Q: What does r2SCAN+rVV10 give for SiH2(NEt2)2 adsorbed on bare α-quartz SiO2(0001), closed by siloxane bridges (non-dissociative adsorption, θ = 0.70 nm⁻²)?
A: The q_ads (Bader, net) is 0.02 e and the VL shift upon adsorption is -0.08 eV.

Q: What does ωB97M-V//PBE0-D3(BJ) give for the gas-phase reaction AlBr3(NH2Me) → AlBr3 + MeNH2 (remark: this method missed its lab check)?
A: The bond dissociation enthalpy at 298 K is 169.4 kJ mol⁻¹, the Gibbs free energy of reaction at 298 K and 1 bar is 123 kJ mol⁻¹, the Gibbs free energy of reaction at 500 K and 1 bar is 89 kJ mol⁻¹ and the Gibbs free energy of reaction at 700 K and 1 bar is 56 kJ mol⁻¹.

Task: estimate the rev-vdW-DF2//r2SCAN+rVV10 result for the reaction O-H* + ZnEt2 → O-ZnEt* + C2H6 (first ligand exchange) on hydroxylated anatase-phase TiO2 (001), terminal OH site density 4.7 per nm² (A = 1.28 nm² per surface cell) (remark: r2SCAN+rVV10 missed its lab check on barriers).
Answer: surface reaction barrier from the adsorbed reactant, E_act 0.32 eV, relative energy of the transition state (zero = separated reactants) -0.18 eV, energy barrier of the reverse surface reaction, from adsorbed products 1.61 eV and overall energy barrier including desorption (largest rise from any state to a later one) 0.32 eV

Task: estimate the ωB97M-V//ωB97X-D3(BJ) result for the gas-phase dissociation InH(NMe2)⁻ → In(NMe2)⁻ + H (remark: not checked against measurements).
Answer: fragmentation energy at 0 K 2.66 eV

Task: estimate the r2SCAN+rVV10 result for Ni (single atom) / free-standing 1L h-BN with tetravacancy (1 N + 3 adjacent atoms missing) (where the atom settles on the sheet).
Answer: atoms-in-molecules (AIM) charge on Ni 1.04 e, site-projected moment of Ni (Hirshfeld scheme) 0.55 μ_B, net spin magnetization 2 μ_B and distance of closest approach between Ni and N atoms 1.71 Å

Task: estimate the ωB97M-V//ωB97X-D3(BJ) result for the gas-phase dissociative electron attachment e⁻ + SiMe3(OPh) → SiMe2(OPh)⁻ + CH3 (remark: not checked against measurements).
Answer: thermodynamic threshold (T = 0 K) 2.65 eV

Task: estimate the HSE06-D3(BJ)//r2SCAN+rVV10 result for the reaction Al* + 3 F* + Al(CH3)3(g) → AlF2(CH3)(g) + AlF(CH3)2(g) at the added Al atom (originally bonded to 5 F) on α-AlF3(01-12) plus one AlF3 unit (surface area of 1.92 nm² per cell) (remark: r2SCAN+rVV10 missed its lab check on which materials etch).
Answer: overall reaction energy, normalised to the number of atoms removed 2.78 eV

Q: What does HSE06 ΔSCF on r2SCAN geometries give for an O atom (of a hydroxyl; neighbours Ga at 1.83 Å (which has 4 O), Zn at 1.97 Å (4 O); H at 1.003 Å; 1.0 Å from the defect) at interstitial H (charge -1; as a hydroxyl; nearest metals Zn at 2.4 Å, Ga at 2.5 Å, Ga at 2.5 Å, In at 2.7 Å and Zn at 3.2 Å) in a-InGaZnO4 (remark: a learned potential made the glass; metals trap two of the electrons, and in HSE06 such forms are almost never as stable as charge +1; includes a lasting rearrangement of the glass; without the cell's charged background, about 0.2 eV higher per unit of positive charge)?
A: The O 1s binding energy relative to the average for oxygen in the defect-free film is 1.01 eV.